Crystal  Space group  Case  Theory  Remark  Charge transition level ε(+1/0) at the dislocation core, relative to the bulk VBM [eV]  Charge transition level ε(0/-1) at the dislocation core, relative to the bulk VBM [eV]
Al1 As1  F4̄3m  As-site C at the 30° Al-core Shockley partial, Burgers vector 1/6⟨112⟩, line along ⟨110⟩, glide plane (111), core structure: glide set, with its core atoms paired along the line, one defect per 16.1 Å of line  r2SCAN meta-GGA  not checked against measurements; includes the potential of a charged line, which depends on the cell  1.10  1.11